At the r2SCAN level, CuAu5Si (P4/mmm) (element: Au) shows a ¹⁹⁷Au quadrupole splitting of 0.77 mm/s.

At the r2SCAN level, gamma-Au5Zn8 (I-43m) (element: Au) shows a ¹⁹⁷Au quadrupole splitting of 1.78 mm/s.